Simulation summary

| formula | symmetry | system | method | remark | result |
|---|---|---|---|---|---|
| zinc-blende GeSi | - | Ptᵢ | HSE | this charge state isn't settled | distance from the Pt atom to its nearest neighbour, Si (charge +2) 2.37 Å; distance from the Pt atom to its nearest neighbour, Si (charge 0) 2.38 Å |
| Si | - | Ptᵢ | HSE | - | distance from the Pt atom to its nearest neighbour, Si (charge 0) 2.38 Å |
| Ge1 Si3 | No. 115 | Pt_Si, chemically ordered alloy, 1c position with a first shell of 4 Si at a mean radius of 2.36 Å | r²SCAN | - | distance from the Pt atom to its nearest neighbour, Si (charge -1) 2.32 Å; displacement of the Pt atom from the lattice site (charge -1) 0.16 Å |